Simulation summary

According to r2SCAN, intermetallic Sr3Ag7Zn2 (space group R-3m, #166) has a field gradient Vzz (Zn) of -3.13 ×10²¹ V/m², a field gradient's asymmetry (Zn) of 0.00, a quadrupole coupling size (Zn) of 9.24 MHz and a highest NQR line (Zn) of 2.77 MHz.